Compound	Space group	System	Method	Remark	Result
Co8W	I4/mmm, No. 139	-	DFT (r2SCAN)	-	D(E) averaged from about 0.2 eV below to about 0.2 eV above EF 1.035 states/eV per atom; DOS spin polarization near EF -31.56 %; maximum local spin moment 1.758 μ_B
Hf2C	P-3m1	on the lattice of Ta2C	DFT (PBEsol)	-	D(E) averaged from about 0.2 eV below to about 0.2 eV above EF 0.546 states/eV per atom; ⟨vF⟩ 3.594 10⁵ m/s
ordered Au2Te0.5Se2.5	I4/m, No. 87	at the lattice parameters of Ag4TeSe5	WC	-	D(E) averaged from about 0.2 eV below to about 0.2 eV above EF 0.429 states/eV per atom
BiZnZr	I4/mmm, No. 139	-	mBEEF	-	D(E) averaged from about 0.2 eV below to about 0.2 eV above EF 0.483 states/eV per atom
Cu2V3	I4/mmm, No. 139	at 6 gigapascals	DFT (PBEsol)	-	D(E) averaged from about 0.2 eV below to about 0.2 eV above EF 0.711 states/eV per atom
HgAg2SiSe3Te	Cm, No. 8	-	optB86b-vdW	-	D(E) averaged from about 0.2 eV below to about 0.2 eV above EF 0.065 states/eV per atom
GaIn3N3Sb	Pmm2, No. 25	-	r2SCAN+SOC	-	D(E) averaged from about 0.2 eV below to about 0.2 eV above EF 0.131 states/eV per atom
BaAg2	P6/mmm	-	r2SCAN+SOC	-	D(E) averaged from about 0.2 eV below to about 0.2 eV above EF 0.374 states/eV per atom; ⟨vF⟩ 6.339 10⁵ m/s
Zn4PtIr2	Cmmm, No. 65	-	BLYP	-	D(E) averaged from about 0.2 eV below to about 0.2 eV above EF 0.396 states/eV per atom
beta-molybdenum digermanide	I4/mmm, No. 139	uniaxial strain ∥ [001]: -0.8%	r2SCAN+D3(BJ)	-	D(E) averaged from about 0.2 eV below to about 0.2 eV above EF 0.129 states/eV per atom; E(ε) − E(0) 1.101 meV/atom; uniaxial normal stress (compression negative) -3.065 GPa
Zn2CdS2Se	P3m1	-	N12	-	D(E) averaged from about 0.2 eV below to about 0.2 eV above EF 0.133 states/eV per atom
La2ScZrP4	P2/m	-	rev-vdW-DF2	-	D(E) averaged from about 0.2 eV below to about 0.2 eV above EF 0.261 states/eV per atom
omega-zirconium	-	-	DFT (r2SCAN)	-	D(E) averaged from about 0.2 eV below to about 0.2 eV above EF 0.913 states/eV per atom; ⟨vF⟩ 3.370 10⁵ m/s; isotropically averaged Drude plasma energy 3.932 eV; basal-plane Drude plasma energy ħω_p 3.911 eV; intraband plasma frequency ωp (E ∥ c) 3.974 eV; ρ × λ (directional average) 13.78 10⁻¹⁶ Ω m²
Cd3GeN	Pm-3m	on the lattice of Mg3GeN	MS2	-	D(E) averaged from about 0.2 eV below to about 0.2 eV above EF 0.385 states/eV per atom
Nb3SnC2Ge2	Pmm2, No. 25	-	optB88-vdW	-	D(E) averaged from about 0.2 eV below to about 0.2 eV above EF 0.617 states/eV per atom
Hf2AlC	R3m	on the lattice of Hf2GaC	r2SCAN-L	-	D(E) averaged from about 0.2 eV below to about 0.2 eV above EF 0.269 states/eV per atom; ⟨vF⟩ 5.680 10⁵ m/s
AgPt2Ta	P4/mmm, No. 123	at the lattice parameters of HfPt2Ag	rev-vdW-DF2	-	D(E) averaged from about 0.2 eV below to about 0.2 eV above EF 0.672 states/eV per atom; ⟨vF⟩ 3.948 10⁵ m/s
rhombohedral CaC6	-	-	vdW-DF3-opt1	-	D(E) averaged from about 0.2 eV below to about 0.2 eV above EF 0.206 states/eV per atom
BaScCu2Si2	P-3m1	-	hybrid DFT (HSE06)	-	D(E) averaged from about 0.2 eV below to about 0.2 eV above EF 0.298 states/eV per atom
In2Ag2MgLa	P-3m1, No. 164	-	r2SCAN+SOC	-	D(E) averaged from about 0.2 eV below to about 0.2 eV above EF 0.563 states/eV per atom
HfAu4Si	Cmmm	-	HSE03	-	D(E) averaged from about 0.2 eV below to about 0.2 eV above EF 0.159 states/eV per atom
Pd2WTa	P4mm, No. 99	-	DFT (r2SCAN)	-	D(E) averaged from about 0.2 eV below to about 0.2 eV above EF 1.043 states/eV per atom; ⟨vF⟩ 2.773 10⁵ m/s
NiIrScY	F-43m, No. 216	-	DFT (PBEsol)	-	D(E) averaged from about 0.2 eV below to about 0.2 eV above EF 0.537 states/eV per atom; ⟨vF⟩ 5.797 10⁵ m/s; arithmetic mean of the Voigt and Reuss shear moduli 42.08 GPa; modulus of elasticity (Hill average) 114.0 GPa; elastic stiffness coefficient c11 177.1 GPa; elastic stiffness coefficient c12 108.0 GPa
Al5Rh4Ru	P4/mmm, No. 123	-	DFT (LDA)	-	D(E) averaged from about 0.2 eV below to about 0.2 eV above EF 0.230 states/eV per atom
rock salt titanium carbide	-	ε = +2% along [111], all other strain components zero	HISS	-	D(E) averaged from about 0.2 eV below to about 0.2 eV above EF 0.084 states/eV per atom; E(ε) − E(0) 7.048 meV/atom; uniaxial normal stress (compression negative) 11.45 GPa
Ti3VC2N2	P4mm	-	optB86b-vdW	-	D(E) averaged from about 0.2 eV below to about 0.2 eV above EF 0.393 states/eV per atom
V2HfO	Cmmm, No. 65	-	DFT (r2SCAN)	-	D(E) averaged from about 0.2 eV below to about 0.2 eV above EF 0.694 states/eV per atom; ⟨vF⟩ 2.870 10⁵ m/s; DOS spin polarization near EF 11.07 %; maximum local spin moment 0.510 μ_B
SrCaAu2Ga2	P-3m1	+1.5% uniaxial strain along [1-100]	WC	-	D(E) averaged from about 0.2 eV below to about 0.2 eV above EF 0.548 states/eV per atom
Pt6TiZn	P4/mmm, No. 123	-	hybrid DFT (HSE06)	-	D(E) averaged from about 0.2 eV below to about 0.2 eV above EF 0.486 states/eV per atom; arithmetic mean of the Voigt and Reuss shear moduli 97.47 GPa; modulus of elasticity (Hill average) 258.4 GPa; elastic stiffness coefficient c11 350.8 GPa; elastic stiffness coefficient c12 184.3 GPa; elastic stiffness coefficient c13 201.6 GPa
Rh2W	Immm, No. 71	-	DFT (PBEsol)	-	D(E) averaged from about 0.2 eV below to about 0.2 eV above EF 0.977 states/eV per atom; ⟨vF⟩ 3.964 10⁵ m/s; arithmetic mean of the Voigt and Reuss shear moduli 143.2 GPa; modulus of elasticity (Hill average) 372.9 GPa; VRH Poisson's ratio 0.302; longitudinal wave velocity of the polycrystalline aggregate 5.755 km s⁻¹
Cu3HfS4	P-43m, No. 215	-	r2SCAN+SOC	doubtful: the average over energy may be far from the value at the Fermi level itself, and can even change the other way	D(E) averaged from about 0.2 eV below to about 0.2 eV above EF 0.994 states/eV per atom
Cr3Al	Pm-3n	-	SCAN	-	D(E) averaged from about 0.2 eV below to about 0.2 eV above EF 0.693 states/eV per atom